Compound & Space group & System & Theory & Remark & Result \\
\hline
densified form of amorphous SiO$_2$ & - & one Ar atom, lowest-energy solute site in one amorphous cell, centred 2.77 Å from the nearest atom of the solute-free host, minimum solute–host separation r(Ar–O) = 2.89 Å & rev-vdW-DF2 on r²SCAN+rVV10 geometries & not checked against measurements; the glass is a bond-switching model & solution energy (from the free gas, negative if bound) 0.12 eV \\
Al$_3$Sc & Pm$\bar{3}$m & Au on the Al site (AuAl), chemical-potential range limited by precipitation of the pure elements or by vacancies forming spontaneously, without other compounds as competing phases & PBEsol on r²SCAN geometries & not checked against measurements & solution energy (Al-rich, Au from bulk Au) -0.78 eV; solution energy (Sc-rich, Au from bulk Au) -1.41 eV \\
NiSi & Pnma & Ru on Ni's site, rich limits set by the pure elements or spontaneous vacancies, ignoring other compounds & r²SCAN & not checked against measurements & solution energy (Ni-rich, Ru from bulk Ru) -0.18 eV; solution energy (Si-rich, Ru from bulk Ru) -1.13 eV \\
VN & P-6m2 & Co on V's site & r²SCAN & not checked against measurements & solution energy (against bulk Co and bulk V) 3.53 eV \\
hydrogenated amorphous carbon (a-C:H, 36 at.% H, C$_{96}$H$_{54}$ cell) & - & one H2O molecule, most favorable site in one cell, center to nearest glass atom 2.55 Å before insertion, shortest contact after insertion 2.18 Å for H–H & PBE0-D3(BJ) on r²SCAN+rVV10 geometries & not checked against measurements; the glass is a bond-switching model; for the intact gas, which may also react with the glass & solution energy (from the free gas, negative if bound) -0.49 eV \\
an extra Ru atom in porous organosilicate glass (SiCOH) with two methyl groups to three Si & - & charge +2, Fermi level at mid-gap, mean over cells' lowest sites & r²SCAN+rVV10 on r²SCAN geometries & not checked against measurements; the glass is a bond-switching model & solution energy (against bulk Ru) 7.23 eV; solution energy (against a free Ru atom) 0.56 eV \\
porous organosilicate glass (SiCOH) with two methyl groups to three Si (modelled as Si27C18O45H54) & - & one triplet O2 molecule, at one cell's lowest site, centred 2.89 Å from the nearest atom of the undisturbed glass, closest contact O to H 2.77 Å & PBE0-D3(BJ) on r²SCAN+rVV10 geometries & not checked against measurements; the glass is a bond-switching model; the search can miss sites where the gas takes an electron or reacts & solution energy (from the free gas, negative if bound) -0.17 eV \\
extra Mo atom in fluorosilicate glass (SiOF) with 7% F & - & in the 0 charge state, mean over the most stable site of each cell & PBEsol on r²SCAN geometries & not checked against measurements; the glass is a bond-switching model; the glass settled further in some cells & solution energy (against bulk Mo) 5.73 eV; solution energy (against a free Mo atom) -1.39 eV \\